Computed values

1. hexagonal Mg2Ni, [0001] axis strained uniaxially by -3%: LDA mean strain normal to the load axis 0.734 %